crystal  space group  theory  result
SrMgIn  C2/m, No. 12  r²SCAN  shortest Mg–In distance 2.95 angstrom; shortest Sr–In distance 3.52 angstrom
NaCo2(SeO4)2(OH)·H2O  Cm  r²SCAN+U  shortest H–O distance 0.97 angstrom; shortest Se–O distance 1.62 angstrom; shortest Co–O distance 2.01 angstrom; shortest Na–O distance 2.41 angstrom
YCuPH  P4/nmm, No. 129  r²SCAN  shortest Y–H distance 2.32 angstrom; shortest Cu–P distance 2.39 angstrom
Ce3TcI3  P21/m, No. 11  r²SCAN+rVV10  shortest Ce–Tc distance 2.23 angstrom; shortest Ce–I distance 3.17 angstrom
Gd2GeO4(CO3)  P-1, No. 2  r²SCAN  shortest C–O distance 1.28 angstrom; shortest Ge–O distance 1.73 angstrom; shortest Gd–O distance 2.26 angstrom
TlBa2YF8  I-4m2, No. 119  r²SCAN  shortest Y–F distance 2.32 angstrom; shortest Ba–F distance 2.67 angstrom; shortest Tl–F distance 2.77 angstrom
LiMnNpO6  P42nm, No. 102  r²SCAN  shortest Mn–O distance 1.86 angstrom; shortest Np–O distance 2.00 angstrom; shortest Li–O distance 2.03 angstrom
Ba10Sr6Ca  P-31m, No. 162  r²SCAN  shortest Ba–Sr distance 4.14 angstrom; shortest Ba–Ba distance 4.29 angstrom; shortest Sr–Ca distance 4.37 angstrom
Sc2Rh5BeB2  P4/mbm, No. 127  r²SCAN  shortest Rh–B distance 2.17 angstrom; shortest Rh–Be distance 2.51 angstrom; shortest Sc–B distance 2.55 angstrom
LaSc5Al3  P63/mcm, No. 193  r²SCAN  shortest Sc–Al distance 2.77 angstrom; shortest La–La distance 3.13 angstrom; shortest Sc–Sc distance 3.13 angstrom
Ti4Mn3Ru  Pmmm, No. 47  r²SCAN  shortest Ti–Mn distance 2.59 angstrom; shortest Ti–Ru distance 2.62 angstrom
NaRh2O4  Pnma  r²SCAN  shortest Rh–O distance 1.99 angstrom; shortest Na–O distance 2.37 angstrom
YScIr  P-62m, No. 189  r²SCAN  shortest Sc–Ir distance 2.70 angstrom; shortest Y–Ir distance 2.95 angstrom
Ba6OSe3S2  C2/m, No. 12  r²SCAN+rVV10  shortest Ba–O distance 2.90 angstrom; shortest Ba–S distance 3.12 angstrom; shortest Ba–Se distance 3.21 angstrom
LaAc3Al4O12  R-3m  r²SCAN  shortest Al–O distance 1.92 angstrom; shortest La–O distance 2.69 angstrom; shortest Ac–O distance 2.71 angstrom
InRh5S8  F-43m, No. 216  r²SCAN  shortest Rh–S distance 2.38 angstrom; shortest In–S distance 2.46 angstrom
ordered W0.5Mo0.5TeSe  P-6m2, No. 187  r²SCAN+rVV10  shortest Mo–Se distance 2.55 angstrom; shortest W–Te distance 2.70 angstrom
monoclinic cesium tin trichloride  P21/c, No. 14  r²SCAN+rVV10  shortest Sn–Cl distance 2.51 angstrom; shortest Cs–Cl distance 3.41 angstrom
Ta3GaSi  Cmmm, No. 65  r²SCAN  shortest Si–Si distance 2.41 angstrom; shortest Ga–Ga distance 2.42 angstrom; shortest Ta–Si distance 2.55 angstrom; shortest Ta–Ga distance 2.63 angstrom
Ti3MnB4  Pmmm, No. 47  r²SCAN  shortest B–B distance 1.76 angstrom; shortest Mn–B distance 2.29 angstrom; shortest Ti–B distance 2.34 angstrom
YBe3As3  R-3, No. 148  r²SCAN  shortest Be–As distance 2.29 angstrom; shortest Y–As distance 2.86 angstrom
NaHgPbAs  F-43m, No. 216  r²SCAN+rVV10  shortest Hg–Pb distance 3.19 angstrom; shortest Na–As distance 3.19 angstrom
Li3CeSb2  P-3m1  r²SCAN  shortest Li–Sb distance 2.77 angstrom; shortest Li–Li distance 2.87 angstrom; shortest Ce–Sb distance 3.27 angstrom
NaZn2GaO4  I-42m, No. 121  r²SCAN  shortest Ga–O distance 1.85 angstrom; shortest Zn–O distance 1.99 angstrom; shortest Na–O distance 2.23 angstrom
AlSnS2  I4/mcm, No. 140  r²SCAN  shortest Al–S distance 2.29 angstrom; shortest Sn–S distance 2.99 angstrom
K2CdTe2  Ibam, No. 72  r²SCAN+rVV10  shortest Cd–Te distance 2.86 angstrom; shortest K–Te distance 3.49 angstrom
La5Ga5Al2  C2/m, No. 12  r²SCAN  shortest Ga–Al distance 2.53 angstrom; shortest Ga–Ga distance 2.58 angstrom; shortest La–Ga distance 3.16 angstrom; shortest La–La distance 3.19 angstrom; shortest La–Al distance 3.24 angstrom
Mg2Ni  I4/mmm, No. 139  r²SCAN  shortest Mg–Ni distance 2.63 angstrom
Sr2CaPN  P4/mmm, No. 123  r²SCAN  shortest Ca–N distance 2.36 angstrom; shortest Sr–N distance 2.53 angstrom; shortest Sr–P distance 3.46 angstrom
Tl2CuCdCl6  I4/m  r²SCAN+rVV10  shortest Cu–Cl distance 2.28 angstrom; shortest Cd–Cl distance 2.53 angstrom; shortest Tl–Cl distance 3.27 angstrom
Ac2NiSnO6  P21/c, No. 14  r²SCAN+U  shortest Sn–O distance 2.06 angstrom; shortest Ni–O distance 2.09 angstrom; shortest Ac–O distance 2.52 angstrom
MnNpO4  Cmmm  r²SCAN+U  shortest Np–O distance 1.94 angstrom; shortest Mn–O distance 2.04 angstrom